| compound | symmetry | method | density of states within about 0.2 eV of the Fermi level [states/eV per atom] | mean Fermi velocity [10⁵ m/s] | shear modulus (Hill average) [GPa] | Young's modulus (Hill average) [GPa] | elastic constant C11 [GPa] | elastic constant C12 [GPa] |
|---|---|---|---|---|---|---|---|---|
| Ni2CuAl | P4/mmm | HSE06 hybrid DFT | 0.176 | 6.421 | 78.91 | 205.7 | 257.9 | 104.8 |